formula & symmetry & method & computed band gap [eV] \\
\hline
tetragonal In$_{2}$TeS$_{2}$ & I4$_{1}$md & DFT-HSE06 & 2.51 \\
orthorhombic Y$_{2}$GaGe$_{2}$ & Immm & DFT-r2SCAN & 0.00 \\